First-principles data

With RPBE//r²SCAN+rVV10, we obtain for the reaction O-Si(SiCl3)Cl2* + glycol → O-Si(SiCl3)Cl(OCH2CH2OH)* + HCl (co-reactant's ligand exchange; following O-H* + Si2Cl6 → O-Si(SiCl3)Cl2* + HCl; the grafted Si is bonded to one O of the surface; SiCl3 = trichlorosilyl) on (101)-oriented alpha-cristobalite SiO₂ with a silanol number of 4.9 OH/nm2 (all single silanols) (lateral cell size 1.63 nm²) (remark: r2SCAN+rVV10 missed its lab check on barriers; a higher saddle may lie on the way) an activation energy Ea measured from the adsorbed state of 0.79 eV, a TS energy relative to isolated reactants of 0.71 eV, a ΔE‡_rev (adsorbed products → TS) of 0.86 eV and an overall activation energy (maximum energy increase from any state to any later state, including desorption) of 0.79 eV.